DFT results

- La6IrP2Se3 (space group P-1, No. 2), neutral hydrogen at an interstitial site (H_i), 36-atom simulation cell, with respect to the elemental phases: r2SCAN formation enthalpy -0.51 eV